Computed values

[HSE] hexagonal GaN, Ga-site Li (Li_Ga), charge +1, spin 3/2, about Cs symmetry, nucleus: Ga with 4 N at 1.93 to 1.95 Å, 1.95 Å from the atom with the most spin, mean of 2 alike (remark: a lower, rearranged state exists; the ground state is unsure; the isotropic part lacks core polarization): isotropic ⁶⁹Ga hyperfine coupling a = -39.7 MHz, axial ⁶⁹Ga hyperfine coupling b (A∥ = a + 2b) = 1.19 MHz